CuBS2 [I-42d], +0.75% biaxial strain in the (100) plane / r²SCAN-L / cell volume per atom: 14.3 Å^3/atom
Mg2Al3InO8 [Cm] / r²SCAN / lowest ω_opt(Γ) (< 0 if imaginary): 49.38 cm^-1 / average high-frequency dielectric constant: 3.379 / mean long-wavelength refractive index: 1.838
ScSbS2 [P1], in the ScBiS2 lattice / r²SCAN (remark: without LO-TO splitting) / maximum zone-center phonon frequency (no LO-TO splitting): 345 cm^-1
IrSnTe [P21/c], ε_biax = -3% in the (001) plane / PET-OMat-S (machine-learned potential) (remark: without LO-TO splitting) / maximum zone-center phonon frequency (no LO-TO splitting): 235 cm^-1